Q: What does DFT-r2SCAN give for a substitutional fluorine impurity at the carbon site in 4H-SiC (P6<sub>3</sub>mc, no. 186) (4H, C(h) site, q = +3) (remark: rough, as a distortion around the defect is nearly unstable)?
A: The bond-stretching force constant k between F and its nearest Si neighbor is -0.4 eV/Å², the bond-stretching force constant between fluorine and each of its 2nd to 3rd closest silicon atoms is -2.7 eV/Å² and the bond-stretching force constant k between F and its 4th closest Si atom is -2.1 eV/Å².